PBE run on HfTi2N3 (P-3m1), Se_N (next to 3 Hf and 3 Ti), dopant: Se, 16.7% finished: density of states within about 0.4 eV of the Fermi level = 0.431 states/eV per atom
r2SCAN run on Ag2NiSn (P4/nmm), Cd_Ag (13-fold site), dopant: Cd, 25% finished: density of states within about 0.4 eV of the Fermi level = 0.381 states/eV per atom
PBE run on β-zirconium monosilicide, neutral O_i, 24-atom supercell finished: density of states within about 0.4 eV of the Fermi level = 0.362 states/eV per atom
LDA run on Sc4Ir7Si6 (Im-3m) finished: density of states within about 0.4 eV of the Fermi level = 0.445 states/eV per atom
WC run on Sc2GaBi3 (P-6m2) finished: density of states within about 0.4 eV of the Fermi level = 0.599 states/eV per atom
PW91 run on Ti (titanium) (Cmmm), +3% biaxial strain in the (10-10) plane finished: density of states within about 0.4 eV of the Fermi level = 1.242 states/eV per atom
LDA run on SbVSe4 (P-6m2), Mo_V, site fraction 1/4 finished: density of states within about 0.4 eV of the Fermi level = 0.613 states/eV per atom, spin polarisation near the Fermi level = -1.98 %, net spin moment of the cell = 0.401 μB, largest spin moment on one atom = 0.130 μB
PBEsol run on Be2YNbSi2 (P-3m1), neutral Si_Nb, (0001) biaxial strain ε = +2% (indexed on the ordered crystal's axes), 24 atoms per cell finished: density of states within about 0.4 eV of the Fermi level = 0.319 states/eV per atom
LDA run on TiMo2SiC4 (P3m1) finished: density of states within about 0.4 eV of the Fermi level = 0.505 states/eV per atom
LDA run on GeSb2Te4 (GST124) (R-3m), neutral V_Ge, 28-atom supercell finished: density of states within about 0.4 eV of the Fermi level = 0.443 states/eV per atom
PBEsol run on WMo7N8 (Pmm2), Sn substituting for Mo (site 3 of 5), 1 in 14 finished: density of states within about 0.4 eV of the Fermi level = 0.400 states/eV per atom
r2SCAN run on GaAlNP (R3m), neutral V_P, 52-atom supercell finished: density of states within about 0.4 eV of the Fermi level = 0.087 states/eV per atom